DFT results

crystal & space group & system & functional & remark & result & observed \\
\hline
Pt$_5$Ni$_3$ & P4/mmm & ferromagnetic & DFT-PBEsol & - & computed bandgap energy 0.0 eV & - \\
Al$_3$GaN$_3$P & Cm & - & PET-MAD-S 1.6 (machine-learned potential) & - & Hill shear modulus 88.78 GPa; modulus of elasticity (Hill average) 224.6 GPa; highest phonon frequency at q = 0 for the cell used in the calculation 733.7 cm-1; energy relative to the ordered Pm structure -4.623 meV/atom; polycrystalline Poisson's ratio ν (Hill average) 0.265; empirical Vickers hardness estimate 13.40 GPa & - \\
CoAu$_2$In$_2$ & P3m1 & - & PET-OMat-S (machine-learned potential) & without LO-TO splitting & highest optical phonon frequency at Γ 174 cm-1 & - \\
V$_3$RhPt$_4$ & Amm2 & P = 16 GPa & OFR2 & - & DOS within ~0.2 eV of E$_F$ 0.954 states/eV per atom & - \\
MnAu3Ga & P21/m & spins ferromagnetic & DFT-HSE06 & - & computed bandgap energy 0.0 eV & - \\
Zr$_3$VO & Cmcm & ferromagnetic & DFT (LDA) & - & total magnetic moment per atom 0.3 μ_B/atom & - \\
Ca$_2$LiZn$_3$Al$_4$ & P$\bar{4}$m2 & - & mBEEF & doubtful & DOS within ~0.2 eV of E$_F$ 0.379 states/eV per atom & - \\
SrInAlS4 & P4/nbm & on the lattice of SrGaAlS4 & G0W0+BSE & - & BSE refractive index at 589 nm 2.330 & - \\
Sn$_2$Zn$_2$SeTe$_3$ & R$\bar{3}$m & - & DFT-PBEsol & - & cell volume per atom 25 A^3/atom & - \\
MnGaSn & I4/mmm & ferromagnetic & optB86b-vdW & - & total magnetic moment per atom 0.7 μ_B/atom & - \\
PdAgZnGa & F-43m & - & DFT-PBEsol & - & E$_{form}$ -0.3 eV atom⁻¹ & - \\
TlHgF$_3$ & Pm$\bar{3}$m & - & DD-PBE0 & - & computed bandgap energy 4.1 eV & - \\
MgCdZn$_2$O$_4$ & Pm & (010)-plane biaxial strain: +1% & DFT-PBEsol & - & cell volume per atom 13 A^3/atom & - \\
WTiMo2S8 & Imm2 & uniaxial strain ε = +2.4% along [001] & GFN1-xTB (tight binding) & - & DOS within ~0.4 eV of E$_F$ 0.320 states/eV per atom & - \\
Nb3VAu2 & Pm & - & DFT-PBEsol & - & computed bandgap energy 0.0 eV & - \\
CSe2 & Pa-3 & at 2 GPa & GLLB-SC & - & electron effective mass m* 1.63 m0 & - \\
PdTeO$_3$ & P2$_1$/m & (001)-plane biaxial strain: +1% & r2SCAN+rVV10 & - & strong optical absorption onset E$_{onset}$ at 10 μm⁻¹ 2.113 eV; reflectance R at λ = 589 nm 25.00 %; index of refraction at 589 nm 2.918; 589 nm extinction coefficient 0.460; index of refraction at 193 nm 1.898; 193 nm extinction coefficient 1.347 & - \\
FePd$_2$Zn & I4/mmm & parallel spins & rVV10 & - & DOS within ~0.4 eV of E$_F$ 0.783 states/eV per atom; spin polarisation near the Fermi level -70.73 %; highest spin magnetic moment among all atomic sites 3.100 μ_B & - \\
Co$_4$Ag$_3$ & I4/mmm & - & PET-OMat-S (machine-learned potential) & - & cell volume per atom 14 A^3/atom & - \\
Y$_2$Au$_4$In$_3$ & P$\bar{3}$m1 & - & DFT-r2SCAN & doubtful: it includes the strain energy of another functional's geometry & E$_{form}$ -0.7 eV atom⁻¹ & - \\
Cs3NaTe4 & Immm & +1.6% uniaxial strain along [001], other dimensions held & DFT-r2SCAN & - & E(ε) − E(0) 0.985 meV/atom; uniaxial stress σ (positive in tension) 0.434 GPa & - \\
Cu4SnPbS4Se2 & Cm & - & DFT-PBEsol & - & E$_{form}$ -0.3 eV atom⁻¹ & - \\
iron carbide & P6$_3$22 & (0001)-plane biaxial strain: -0.75% & DFT (LDA) & - & total magnetic moment per atom 1.2 μ_B/atom & unstrained Fe3C (cementite, Pnma): saturation moment per atom = 1.2 μB (291 K, average per Fe atom at 18 C) \\
ordered Ga$_{0.5}$Al$_{0.5}$N & Cm & (001)-plane biaxial strain: -2.4% & DFT (LDA) & - & m$_h$* (harmonic average over directions) 0.610 m0 & - \\
high-temperature barium metasilicate & - & (100)-plane biaxial strain: -2.4% & DFT-HSE06 & - & computed min. direct gap 6.551 eV & - \\
HgCd$_3$S$_3$Te & P3m1 & - & PET-MAD-S 1.6+D3(BJ) (machine-learned potential) & - & lowest optical-branch frequency at the BZ center (negative for an imaginary mode) 23.20 cm-1 & - \\
rock-salt niobium monocarbide & Fm$\bar{3}$m & +3.38% shear deformation between [110] and [001] & WC & doubtful: the differences between the cells may be largely numerical noise or rounding & DOS within ~0.2 eV of E$_F$ 0.362 states/eV per atom; mean magnitude of the group velocity on the Fermi surface 8.035 10⁵ m/s & - \\
Zr2S3Se & Fmm2 & at 4 GPa & GFN1-xTB (tight binding) & - & cell volume per atom 19 A^3/atom & - \\
Na$_2$AlGaS$_4$ & C2 & - & DFT-PBEsol & - & mass density 2.670 g/cc; average nearest-neighbor distance 2.430 Å; lattice constant a 12.90 Å; b-axis length 4.406 Å; lattice constant c 6.097 Å; angle β between the conventional lattice vectors a and c 103.5 degrees & - \\
barium iron tantalate & P4/mmm & (001)-plane biaxial strain: -1.6% & DFT (LDA) & not the ground state & total magnetic moment per atom 0.4 μ_B/atom & - \\
Cu$_2$SnGeO$_6$ & Pmm2 & (001)-plane biaxial strain: -1% & DFT (LDA) & - & DOS within ~0.2 eV of E$_F$ 0.467 states/eV per atom & - \\
Ba2HfGeO6 & P4/mmm & - & DFT-PBEsol & - & cell volume per atom 13 A^3/atom & - \\